Ag8 Ga1 [I4/mmm], neutral H_i, 27-site supercell / PBEsol / density of electronic states g(E) within roughly 0.4 eV on either side of the Fermi level: 0.257 states/eV per atom
AgCu3 [Imma] / PBEsol / cell volume per atom: 12.7 Å³/atom
Pt3In [P63/mmc] / PBEsol / heat of formation: -0.32 eV atom⁻¹
B2 Ni5 Y1 [Immm], Hf_Y, 1 in every 4 substituted / r2SCAN / density of electronic states g(E) within roughly 0.4 eV on either side of the Fermi level: 0.504 states/eV per atom